DFT results

formula	space group	system	theory	result
TaNbCN	No. 25	O_N, 25% O-doped	r2SCAN	lattice constant a 2.879 Å; lattice constant b 3.006 Å; lattice constant c 5.165 Å; mean distance from the doped site to its 6 nearest neighbours 2.283 Å; change in volume per atom 0.119 %
Sn2Si4CGe5	No. 1	-	PBE	lattice constant a 3.906 Å; lattice constant b 6.923 Å; lattice constant c 10.55 Å